C interstitial at the (103)[010] symmetric tilt GB in C11b WSi2, Γ = 1/1.00 atoms/nm²; PBEsol (remark: not checked against measurements); most negative segregation energy from an interstitial site in bulk WSi2 (negative if segregation is favoured) -2.69 eV